{"compound": "InSe2", "space_group": "C2/m, no. 12", "system": "2D slab, 2 layers", "method": "LDA", "VBM depth below vacuum [eV]": 5.53}
{"compound": "HfSSe", "space_group": "C2/m, no. 12", "system": "2D slab, 3 layers", "method": "HISS", "VBM depth below vacuum [eV]": 6.75}
{"compound": "Pb3S2Te", "space_group": "C2/c", "system": "(010) surface, 13.0 Å film", "method": "BLYP", "VBM depth below vacuum [eV]": 4.48}
{"compound": "In3Al2PAs4", "space_group": "Imm2, no. 44", "system": "(100) surface, 8.3 Å film", "method": "HSE06", "VBM depth below vacuum [eV]": 5.53}